Simulation summary

hybrid DFT (HSE06) run on strontium metavanadate (#15), (001) face, 11.2 Å film finished: ionisation energy = 7.72 eV
DFT (r2SCAN) run on lanthanum copper sulfide (LaCuS₂) (#14), selenium dopant on a sulfur site (SeS) (3-fold site), 1 in 16 finished: lattice constant a = 6.609 angstrom, b = 7.336 angstrom, c-axis lattice parameter = 6.958 angstrom, avg. dopant–NN distance (3 neighbors) = 2.543 angstrom, relative change in mean atomic volume = 0.679 %
HISS run on HfAs (Cmcm), (001) surface, 4.4 Å film finished: ionisation energy = 4.30 eV
HSE12 run on tin platinum sulfide (Sn₂PtS₆), neutral tin vacancy (VSn) in a sheet, 27-atom cell finished: calculated max. energy gap near EF = 2.210 eV, calculated HOMO-LUMO energy gap ΔEHL = 2.210 eV
PBEsol+D3(BJ) run on magnesium tin oxide (Mg₃Sn₅O₈) (#6), neutral tin-on-magnesium antisite (SnMg) (site 2 of 3), 32-atom cell, from the pure elements (remark: doubtful: it includes the strain energy of another functional's geometry) finished: energy of formation = 4.00 eV
MACE-MPA-0 (machine-learned potential) run on KPdH (Cmcm) finished: VRH shear modulus G = 7.41 GPa, VRH Young's modulus = 19.47 GPa, ν (Hill average) = 0.314, speed of sound (longitudinal, polycrystalline) = 2.777 km/s, polycrystalline shear wave velocity = 1.445 km/s, θD from elastic constants = 169.6 K
r²SCAN+D3(BJ) run on hafnium tin sulfide (HfSn₃S₈) (#6) finished: lattice constant a = 6.358 angstrom, b = 3.648 angstrom, c-axis lattice parameter = 11.91 angstrom
r²SCAN+SOC run on intermetallic Au₃Cu₂Zn₃ (#189), (101̄0) face, 18.1 Å film (remark: doubtful: it includes the strain energy of another functional's geometry) finished: surface formation energy = 1.11 J m-2